A (110) slab of CuIrTi4 (P4/mmm) (6.4 Å thick film) was studied in MGGAC, where its workfunction equals 4.14 eV.
Within HSE03+SOC, a (100) slab of BiNi (Cmcm) (7.4 Å thick film) is found to have a workfunction of 4.15 eV.